First-principles data

Calculations on BaLa2CrO5 [Immm] with PBEsol+U (remark: has imaginary modes) yield an ε∞ of 5.38, an optical index n of 2.32, a birefringence of 0.074, a reflectivity below the band gap of 0.158, an electronic polarisability of 19.8 Å³ per formula unit and a max. polar LO freq. of 754 1/cm. Calculations on YOS [Cmce] with r²SCAN yield an ε∞ of 5.51, an ionic dielectric constant ε_ion of 8.73, an optical index n of 2.35, a birefringence of 0.361, a reflectivity below the band gap of 0.162 and an electronic polarisability of 7.14 Å³ per formula unit. With r²SCAN, we obtain for Sr3WO6 [C2/m] an ε∞ of 3.92, an ionic dielectric constant ε_ion of 24.4, an optical index n of 1.98, a birefringence of 0.015, a reflectivity below the band gap of 0.108 and an electronic polarisability of 17.5 Å³ per formula unit. With r²SCAN and r²SCAN+rVV10, we obtain for MgSb2Te4 [R-3m] an ε∞ of 19.9, an ionic dielectric constant ε_ion of 52.2, an optical index n of 4.47, a birefringence of 0.815, a reflectivity below the band gap of 0.402 and an electronic polarisability of 45.0 Å³ per formula unit. Calculations on MnAlO3 [P-1] with HSE06 yield an ε∞ of 4.26, an optical index n of 2.07, a birefringence of 0.267, a reflectivity below the band gap of 0.121 and an electronic polarisability of 5.86 Å³ per formula unit. Calculations on Ca3TeSe2 [P-3m1] with HSE06 yield an ε∞ of 5.31, an optical index n of 2.30, a birefringence of 0.011, a reflectivity below the band gap of 0.156 and an electronic polarisability of 23.4 Å³ per formula unit. Calculations on Sr5CaO6 [C2/m] with r²SCAN yield an ε∞ of 3.52, an ionic dielectric constant ε_ion of 14.3, an optical index n of 1.88, a birefringence of 0.001, a reflectivity below the band gap of 0.093 and an electronic polarisability of 21.7 Å³ per formula unit. Calculations on Li3Ni2SbO6 [C2/m] with r²SCAN+U and HSE06 yield an ε∞ of 3.63, an ionic dielectric constant ε_ion of 11.0, an optical index n of 1.91, a birefringence of 0.191, a reflectivity below the band gap of 0.097 and an electronic polarisability of 12.5 Å³ per formula unit. With HSE06, we obtain for AuSbS2 [C2/c] an ε∞ of 7.28, an optical index n of 2.70, a birefringence of 0.236, a reflectivity below the band gap of 0.211 and an electronic polarisability of 16.2 Å³ per formula unit. Calculations on BiCuO2 [C2/m] with HSE06 yield an ε∞ of 5.09, an optical index n of 2.26, a birefringence of 0.242, a reflectivity below the band gap of 0.149 and an electronic polarisability of 9.48 Å³ per formula unit. Calculations on BiScO3 [Pnma] with r²SCAN yield an ε∞ of 5.27, an ionic dielectric constant ε_ion of 34.4, an optical index n of 2.30, a birefringence of 0.107, a reflectivity below the band gap of 0.154 and an electronic polarisability of 9.65 Å³ per formula unit. With HSE06, we obtain for P2TeS6 [R3] an ε∞ of 7.47, an optical index n of 2.73, a birefringence of 0.720, a reflectivity below the band gap of 0.216 and an electronic polarisability of 34.7 Å³ per formula unit. With HSE06, we obtain for La3MnO6 [Cmc2_1] an ε∞ of 4.14, an optical index n of 2.03, a birefringence of 0.051, a reflectivity below the band gap of 0.116 and an electronic polarisability of 19.5 Å³ per formula unit. Calculations on HoTaO4 [C2/c] with r²SCAN yield an ε∞ of 4.32, an ionic dielectric constant ε_ion of 14.3, an optical index n of 2.08, a birefringence of 0.119, a reflectivity below the band gap of 0.123 and an electronic polarisability of 9.08 Å³ per formula unit. With HSE06, we obtain for InVF4 [C2/c] an ε∞ of 3.44, an optical index n of 1.85, a birefringence of 0.152, a reflectivity below the band gap of 0.090 and an electronic polarisability of 9.49 Å³ per formula unit. Calculations on CuMg30AlO32 [P4/mmm] with HSE06 yield an ε∞ of 3.04, an optical index n of 1.74, a birefringence of 0.001, a reflectivity below the band gap of 0.073 and an electronic polarisability of 57.4 Å³ per formula unit.